Within r2SCAN+rVV10 on r2SCAN geometries, the recoil ejection of HfCl2 from the surface of monoclinic-phase HfO₂ (-111), bare prior to replacing O with 2 Cl (5.3 per square nanometre) (HfCl₂ kicked as a unit along the outward surface normal, shared ligands included, bound by 4 Hf-O and 2 Cl-Hf bonds, Hf 5.73 Å below the topmost atom, 1.31 nm² supercell, T = 0 K) (remark: not checked against measurements) is found to have an energy to remove a neutral HfCl₂ fragment to infinity without any relaxation of 18.86 eV. A Zn atom (bonded to 4 O; 3.71 Å from the defect) at an O vacancy (charge +2; the missing O was bonded to 3 In and 1 Zn; nearest metals In at 2.3 Å, Zn at 2.4 Å, In at 2.7 Å, In at 2.8 Å and In at 3.0 Å) in amorphous indium zinc oxide with an atomic In:Zn ratio of 2:1 was studied in r²SCAN (remark: such values missed their lab check; a learned potential made the glass; includes a lasting rearrangement of the glass), where its ⁶⁷Zn C_Q equals 20.6 MHz and its quadrupole asymmetry parameter η equals 0.45. An ordered monolayer of the carboxylic acid C7H5F9O2 (R-COOH → RCOO* + H*, R = 1H,1H,2H,2H-perfluorohexyl, H* on a surface anion) on uncovered (10-10) surface of hexagonal wurtzite-type ZnO (2.39 molecules/nm², 2 per cell) was studied in BEEF-vdW on rev-vdW-DF2 geometries (remark: this kind of calculation missed its lab check; such changes were mostly too negative), where its ΔWF upon coating (vacuum-level offset, band bending not included) equals 0.41 eV. C/Zr(0001) (single adatom) was studied in RPBE (remark: not checked against measurements; the adatom is metastable, as it's lower once it enters or rearranges the surface; the program warned about an electronic state; the slab's magnetism may be an artefact), where its Ead, free-atom reference (negative for exothermic adsorption) equals -7.839 eV. The band of the Hf-O stretch of O bonded to Ge and Hf (mixed with the motion of the slab's own bonds; Ge-O stretch of O bonded to Ge and Hf; 2 modes per cell) at the reacting site after the step O-H* + Hf(NEtMe)4 → O-Hf(NEtMe)3* + HNEtMe on OH/H-terminated Ge(100)-(2×1) (one of each per dimer, all OH on the same side of the dimer row) (simulation cell of 1.3 nm²) was studied in PBEsol (remark: not checked against measurements; the product may have lower forms; rough, from few k-points), where its sum of the two in-plane components of the infrared intensity per cell equals 19 km/mol. Within HSE06, a germanium–germanium defect pair (Ge_Al–Ge_Al) in AlN (charge +1, spin 1/2, about Cs symmetry, nucleus: N with 2 Ge at 1.82 to 2.20 Å and 2 Al at 1.87 Å, 2.2 Å from the atom with the most spin) (remark: this charge is never the stable one) is found to have a nitrogen-14 hyperfine interaction tensor eigenvalue closest to zero of 108 MHz, a principal component of A(¹⁴N) with the second-largest magnitude of 108 MHz, a largest-magnitude principal component of the nitrogen-14 hyperfine interaction of 138 MHz and a core spin-polarisation contribution to the ¹⁴N Fermi contact term of -8.03 MHz. The reaction Si-O + H2S → Si-SH + H-O of one molecule with one Si-O bond in porous organosilicate glass (SiCOH) with two methyl groups to three Si (modelled as Si27C18O45H54) (at one 1.61 Å bond picked for a low transition state, with the attacked Si bonded to 4 O, and the leaving O to 2 Si at an angle of 146° to the bond, at the transition state) was studied in r2SCAN+rVV10 (remark: the glass is a bond-switching model), where its partial charge of the attacked silicon from Bader analysis equals 3.17 e, its net Bader charge on the departing O equals -1.53 e, its Bader charge of the sulfur from the molecule equals -0.58 e and its Bader charge q(H) of the transferred atom equals 0.63 e. Within LAK on r2SCAN geometries, an O atom (bonded to 4 Zn; 3.44 Å from the defect) at an O vacancy (charge 0; the missing O was bonded to 1 In, 2 Ga and 1 Zn; nearest metals In at 1.6 Å, Ga at 2.0 Å, Zn at 2.1 Å, Ga at 2.2 Å and Zn at 3.6 Å) in amorphous 1:3:2 indium-gallium-zinc oxide (remark: such values missed their lab check; a learned potential made the glass) is found to have a nuclear quadrupole coupling constant C_Q of ¹⁷O of -2.07 MHz.